S2Se2SnZr, freestanding sheet by PBE (remark: doubtful) → vacuum work function 5.92 eV